First-principles data

Zr4In2BO in P-3m1 / PBEsol / total DOS at the Fermi energy: 0.466 states/eV per atom
FePtNi₂ in Pmma, uniaxial strain ε = +1.2% along [100] / RPBE / density of states N(E) averaged over approximately E_F ± 0.2 eV: 0.723 states/eV per atom / spin polarisation of the electronic states near the Fermi level: -55.57 % / largest on-site spin moment: 2.995 Bohr magnetons
SnGeO₄ in I4̄m2, uniaxial strain ε = +1.2% along [001] / PBE / energy difference ΔE with respect to the unstrained lattice: 0.706 meV atom⁻¹ / uniaxial stress σ (positive in tension): 1.619 GPa
aluminum nitride (AlN), constrained to the GaN lattice / PBEsol / computed lowest direct band-gap energy E_dir: 3.452 eV [experiment: unstrained AlN (wurtzite, P63mc): band gap 6.2 eV (298 K)]
MgS₂ in P6₃/mmc / PBE / total energy with respect to the R3̄m structure: 2.61 meV atom⁻¹
NiFe in R3̄m / MEAM (force field) / total energy with respect to the P6̄m2 structure: 1.41 meV atom⁻¹
ZrWO₂ in P6̄, pressure: 4 GPa / PBE / unit cell dimension a: 4.918 angstrom / c: 6.812 angstrom / mass density: 10.72 g/cm³ / average nearest-neighbor distance ⟨d_NN⟩: 2.157 angstrom / smallest first-neighbour distance of tungsten: 2.221 angstrom / longest W bond length in the first coordination shell: 2.267 angstrom
Hg2AsBr in P3m1 / PET-OMAD-S (machine-learned potential) / volume per atom: 26.8 Å3/atom